Cs2Mg2S3 (C2/m, monoclinic) / r2SCAN+rVV10 / net magnetic moment 0.00 μB/atom
RbCa23BiZr3O32 (Amm2, orthorhombic) / r2SCAN0 / density 3.78 g/cm³ / energy above competing phases 33 meV/atom
La16Ti15ReGe16 (I-42m) / r²SCAN (remark: the magnetic order is undecided) / net magnetic moment 0.00 μB/atom
MgAl2SnN4 (Pc, monoclinic) / r²SCAN / volume 12.0 Å³/atom